DFT results

crystal; space group; case; method; remark; average DOS within approximately ±0.2 eV of the Fermi level [states/eV per atom]
Mg4Au2Sn; R-3m; (0001) surface, 7.7 Å film; MS-PBEl; -; 0.303
RhBi4 (1 1 0); P4/nbm, tetragonal; 19.9 Å film; rev-vdW-DF2; doubtful; 0.514